1. P-6m2 MoC(10-11) on P-421m BaSe3(101): r2SCAN+rVV10 (remark: this method failed a lab check: work of separation) work of separation 2.38 J/m²
2. crystalline Mo3AlN4 gate electrode on amorphous hafnium silicate, with 4.5 interfacial O atoms per nm²: r2SCAN meta-GGA (remark: a learned potential made the glass; this method failed its lab check) effective work function 5.021 eV
3. tungsten(110) on N-terminated Ti3AlN(111): r2SCAN+rVV10 work of separation 4.86 J/m², work of adhesion (at most twice the metal's surface energy) 4.86 J/m², contact angle 76 degrees, spacing 1.25 Å
4. Pd(001) on MgTiO3(10−14) (ilmenite structure): r2SCAN+rVV10 spacing 1.62 Å